| Compound | System | Functional | Remark | Result |
|---|---|---|---|---|
| a-Si:H with C_H = 10 at.% (simulation cell: H12Si108) | one HCl molecule, most favorable site in one cell, center to nearest glass atom 2.52 Å before insertion, shortest contact after insertion 2.49 Å for H–Si | PBE0-D3(BJ) on r²SCAN+rVV10 geometries | not checked against measurements; a learned potential made the glass; for the intact gas, which may also react with the glass | binding energy of the dissolved species in the host (free gas as zero, negative if bound) -0.40 eV |
| the gas-phase dissociative ionization e⁻ + Zr(OtBu)2 → Zr(OtBu)⁺ + OtBu + 2 e⁻ | - | r²SCAN-D4//ωB97X-D3(BJ) | not checked against measurements | thermodynamic energy threshold E_thr at 0 K 10.56 eV |